Simulation summary

Pb₂BrI₃ [P3m1], neutral missing Br atom (VBr), 24-atom simulation cell / vdW-DF-cx / net spin moment of the cell 1.001 μB / largest spin moment on one atom 0.143 μB
Ge3Si3N8 [Pm], neutral Ge vacancy (site 3 of 3), 28-atom cell / DFT (PBEsol) / net spin moment of the cell 3.997 μB
GeSi₂O₆ [C2], In-for-Si substitution (InSi), 1-in-8 replacement / DFT (PBE) / net spin moment of the cell 1 μB / largest spin moment on one atom 0.149 μB
Sr3Sc2Cu2O5S2 [I4/mmm], As substituting for S, 1 in 4 / vdW-DF-C09 (remark: doubtful) / net spin moment of the cell 0.000 μB / largest spin moment on one atom 0.000 μB
KLaTi₂O₆ [P4/mmm], Cl-for-O substitution (ClO) (site 3 of 3), 8.33% Cl substitution / vdW-DF-cx (remark: doubtful: the moment doesn't fit the electron count, so bands are partly filled on this k-mesh) / net spin moment of the cell 0.748 μB / largest spin moment on one atom 0.190 μB
TiSiO₄ [P2], neutral missing Ti atom (VTi) (site 2 of 2), 36-atom simulation cell / RPBE / net spin moment of the cell 4 μB / largest spin moment on one atom 0.973 μB
MnRh₂O₄ [Fd3̄m], neutral antisite Rh on the Mn sublattice (RhMn), 28-atom simulation cell / DFT (r2SCAN) / net spin moment of the cell 2 μB / largest spin moment on one atom 4.369 μB
6H-ZnS, neutral missing Zn atom (VZn) (site 3 of 3), 36-atom simulation cell / PBE+D4 (remark: doubtful) / net spin moment of the cell 0.124 μB / largest spin moment on one atom 0.037 μB